At the DFT-r2SCAN level, La2Pd3Si [Fmmm] shows an absorption of a small sphere in water (400 to 700 nm) of 20 μm²/μm³ and an absorption of a small sphere in water (700 to 1350 nm) of 5.8 μm²/μm³.